Simulation summary

Q: What does DD-r2SCAN give for interstitial Ge in diamond-cubic Ge (Fd-3m) (net spin 0 μB at charge +2 and 1 μB at charge +1) (remark: one charge is never the lowest (negative U); one vibration describes it poorly; from an extrapolated curve; such barriers missed their lab check, and real ones can be far lower)?
A: The Eb,n (classical, CC diagram, q = +2 before capture) is 0.15 eV.

Task: estimate the DFT-r2SCAN result for an O atom (bonded to 1 In, 1 Ga and 1 Zn; to 1 In, 2 Ga and 1 Zn without the defect; 2.77 Å from the defect) at an O vacancy (charge 0; the missing O was bonded to 1 In, 1 Ga and 1 Zn; nearest metals Ga at 1.6 Å, In at 1.8 Å, Zn at 1.9 Å, Zn at 3.1 Å and Zn at 3.1 Å) in a-InGaZnO4 at a low density of 5.53 g/cm³ (remark: such values missed their lab check; a learned potential made the glass; includes a lasting rearrangement of the glass).
Answer: oxygen-17 quadrupolar coupling C_Q 4.62 MHz and asymmetry parameter of the nuclear quadrupole interaction 0.31

Task: estimate the r2SCAN+rVV10 result for the reaction [C2H3O2]* + MoO2Br2 → Br* + [C2H3O2]MoO2Br at a full inhibitor layer of acetic acid (bound by AcOH + OH* → C2H3O2* + H2O; 3.4 per nm²) on amorphous SiO2 with 4.1 OH per nm² (1.45 nm² cell) (remark: an unconfirmed saddle; one patch of a glass that a learned potential made; the slab has a lower form).
Answer: Mo–O distance of the forming or breaking bond in the activated complex 2.54 Å, Br–Si distance of the forming or breaking bond in the activated complex 2.91 Å, Mo–Br distance of the forming or breaking bond in the activated complex 2.61 Å and O–Si distance of the forming or breaking bond in the activated complex 2.02 Å

Q: What does scalar-relativistic Hartree-Fock give for an isolated neutral P–Nb atom pair (lowest-lying state found, classical elastic scattering, repulsive part of the interaction, vs. relative kinetic energy) (remark: not checked against measurements)?
A: The σm at 100 eV is 3.92 Å², the σm at 300 eV is 2.35 Å², the σm at 1000 eV is 1.14 Å² and the σm at 3000 eV is 0.543 Å².

Task: estimate the rev-vdW-DF2 result for the decomposition of adsorbed SiHCl2 to adsorbed SiHCl and adsorbed Cl on silicon-terminated TiSi(210) (indexed with b < c < a).
Answer: Cl-Si separation at the saddle point for the dissociating bond 2.80 Å, TS imaginary mode frequency with a frozen slab (absolute value) 137 cm^-1, net Bader charge of the adsorbate at the transition state -0.86 e and ΔE_ZPE‡ for the forward reaction -0.02 eV

Task: estimate the RPBE//rev-vdW-DF2 result for ring-closed C(CHCH3)CCHCHCH adsorbed on the silicon-terminated (111) face of NiSi2 (remark: the same calculation in rev-vdW-DF2 missed its lab check).
Answer: E_form using CH4 gas and H2 gas as references 8.99 eV

Task: estimate the r2SCAN+rVV10 result for the band of the rock of OH2 bonded to Al (3 modes per cell) on AlN(0001), with OH on three in four of the top Al atoms and H2O on the rest (1.0 nm² cell) (remark: the slab has an unscreened polarization field; noisy force constants).
Answer: harmonic band position averaged over modes with intensities as weights 1143 cm^-1 and harmonic wavenumber after deuteration (H → D) 835 cm^-1

Task: estimate the ωB97M-V/SMD//B3LYP-D4 with no outer waters result for the complexation of aqueous [ZrF(OH)3(H2O)2] by HF to form [ZrF2(OH)2(H2O)2] with loss of H2O (remark: not checked against measurements, and ωB97M-V/SMD's mean absolute error on binding constants is 8.1 log units).
Answer: log10 equilibrium constant (25 °C) 11.4 and ΔG° of reaction at 25 °C -65.2 kJ mol⁻¹

Q: What does DFT-PBEsol give for a Si-for-N substitution in N1 Ti1 (remark: not checked against measurements)?
A: The elastic dipole P, with Pij = P δij (positive for expansion of the host) is 22.4 eV.

Q: What does ωB97M-V//PBE0-D3(BJ) give for the gas-phase reaction Si(NMe2)4 → SiH(NMe2)3 + MeN=CH2 (remark: not checked against measurements)?
A: The Δ‡H at 298 K (one step) is 333.8 kJ mol⁻¹, the one-step Gibbs energy of the transition state relative to the reactants at 298 K and 1 bar is 336 kJ mol⁻¹, the one-step Gibbs energy of the transition state relative to the reactants at 500 K and 1 bar is 336 kJ mol⁻¹ and the one-step Gibbs energy of the transition state relative to the reactants at 700 K and 1 bar is 336 kJ mol⁻¹.

Q: What does r2SCAN on r2SCAN+rVV10 geometries give for a surface Cl atom (bonded to 4 Cu; level with the surface's top heavy atom; one of 8 alike) of Cu(100), with half a layer of Cl in fourfold hollows (c(2×2))?
A: The Bader atomic charge q(Cl) in the electronic ground state is -0.53 e and the final-state Bader charge of Cl, including the core-hole charge is -0.02 e.

Q: What does LAK on r2SCAN geometries give for a Zn atom (bonded to 5 O at 2.02 to 2.36 Å) in amorphous indium zinc oxide with an atomic In:Zn ratio of 1:3 (defect-free quenched configuration #2) (remark: such values missed their lab check; a learned potential made the glass)?
A: The ⁶⁷Zn NMR quadrupolar coupling parameter C_Q is 16.0 MHz.

Task: estimate the PBE0-D3(BJ)/SMD//B3LYP-D4 with no outer waters result for the aqueous conversion of [Zn(C2H7NO)2(H2O)2]²⁺ (octahedral, singlet, ligand bound by 2 alcohol OH and 2 amine N, protonated at coordinated alcohol O ×2) to [Zn(C2H7NO)2(H2O)]²⁺ (trigonal bipyramidal, singlet, ligand bound by 2 alcohol OH and 2 amine N, protonated at coordinated alcohol O ×2) (balanced by liquid water; ligand, in any protonation state: ethanolamine) (remark: not checked against measurements).
Answer: change in standard Gibbs free energy at 25 °C -1.3 kJ mol⁻¹

Q: What does binary-encounter-Bethe (BEB) theory on Hartree-Fock orbitals with an ωB97M-V threshold give for gaseous Ru(allyl)Cl(CO)2 (name: (allyl)dicarbonylchlororuthenium) (remark: not checked against measurements; Hartree-Fock's electronic state may differ from DFT's)?
A: The electron-impact ionization rate constant (Maxwellian EEDF, Te = 2 eV) is 5e-16 m³/s, the electron-impact ionization rate constant (Maxwellian EEDF, Te = 3 eV) is 3.8e-15 m³/s, the electron-impact ionization rate constant (Maxwellian EEDF, Te = 5 eV) is 2.4e-14 m³/s and the electron-impact ionization rate constant (Maxwellian EEDF, Te = 10 eV) is 1.3e-13 m³/s.

Q: What does binary-encounter-Bethe (BEB) theory on Hartree-Fock orbitals with an ωB97M-V threshold give for gaseous pyridazine?
A: The maximum total electron-impact ionization cross section is 11.3 Å².

Task: estimate the HSE06 + Boltzmann transport with a constant mean free path result for B2 MgAu (r2SCAN-relaxed structure) (remark: the same calculation in r2SCAN missed its lab check).
Answer: nH(295 K) from the magnitude of the mean Hall coefficient 25.3 ×10²² cm⁻³ and μH/λ at 295 K (mean free path λ in nm) 0.279 cm2/V·s

Task: estimate the r2SCAN-D4//PBE0-D3(BJ) result for the gas-phase reaction CH2CHCHCH2 → CH2CHCCH + H2 (remark: not checked against measurements).
Answer: reaction enthalpy ΔrH at T = 298 K 191.1 kJ mol⁻¹

Q: What does HSE06 on r2SCAN+rVV10 geometries give for wurtzite Zn0.67Mg0.33O with 4.17% Na on the cation sublattice compensated by V_O on 2.08% of O sites (zero stress, single Zn30Mg16Na2O47 SQS, homogeneous polarization switching via the nonpolar h-BN-like phase)?
A: The calculated bandgap (at the transition state) is 3.1 eV.

Q: What does PBE0-D3(BJ) give for the gas-phase reaction NBr3 → NBr2 + Br (remark: not checked against measurements)?
A: The bond strength as the dissociation enthalpy at T = 298 K is 105.2 kJ mol⁻¹ and the ΔrS(298 K, 1 bar) is 138 J/(mol K).

Q: What does DFT-r2SCAN give for an In atom (bonded to 5 O; to 6 O without the defect; 2.40 Å from the defect) at an O vacancy (charge +2; the missing O was bonded to 3 In; nearest metals In at 2.4 Å, In at 2.6 Å, In at 2.9 Å, In at 2.9 Å and Zn at 3.2 Å) in In-Ga-Zn oxide (amorphous, 10:1:1 metal atomic ratio) (remark: not checked against measurements; a learned potential made the glass; without the cell's charged background, about 0.2 eV higher per unit of positive charge; with the core hole its sign may differ)?
A: The In 1s binding energy shift in the initial-state approximation, relative to the In mean in the pristine film is 0.44 eV and the In 1s binding energy shift in the initial-state approximation, relative to the same atom without the defect is 0.62 eV.

Q: What does PBE0-D3(BJ) give for the gas-phase reaction HfCl3(acac) → HfCl3 + acac (acac: acetylacetonato)?
A: The shortest Hf-O separation between the reactant's central atom and its leaving ligand is 2.047 Å, the maximum Hf–O bond distance to the dissociating ligand in the undissociated reactant is 2.115 Å, the total Wiberg-Mayer bond index to the leaving ligand is 1.14, the net charge on the dissociating ligand in the undissociated reactant from Bader analysis is -0.63 e and the vertical electronic dissociation energy (unrelaxed fragments) is 643 kJ mol⁻¹.

Task: estimate the HSE06 ΔSCF result for a Si atom (bonded to 4 O at 1.58 to 1.62 Å; 3.8 Å from the defect's centre; 3.3 Å into the amorphous SiO2 from the interface) at interstitial C (charge +2; 3.9 Å into the amorphous SiO2 from the interface) in a stack of SiO2 film on (11-20)-oriented 4H-SiC (remark: atoms' shifts narrowly missed their lab check; one small model of the interface; includes a wider rearrangement of the stack; not converged with the cell's size; the frozen core made Si's shifts 12% too large in test molecules; includes this model's interface dipole).
Answer: shift in the silicon 2p core-electron binding energy from its mean inside the pristine 4H-SiC 2.59 eV

Q: What does DFT-r2SCAN give for a Si-for-Hf substitution complexed with a W-for-Hf substitution in monoclinic HfO2 (charge +2, C1 symmetry, local vibrational mode: the 2nd highest of 2, mainly a stretch of O-Si) (remark: its lab check passed, but had no case like this)?
A: The ²⁸Si→³⁰Si isotope shift of the harmonic frequency for the defect's Si atom is -6.6 cm^-1 and the ¹⁶O → ¹⁸O isotope shift of the harmonic frequency for an O atom 1.66 Å from the defect Si atom is -26.9 cm^-1.

Task: estimate the r2SCAN-D4//ωB97X-D3(BJ) result for the gas-phase dissociative ionization e⁻ + YH(OMe)2 → Y(OMe)2⁺ + H + 2 e⁻ (remark: not checked against measurements).
Answer: reaction threshold energy from thermochemistry at 0 K 8.22 eV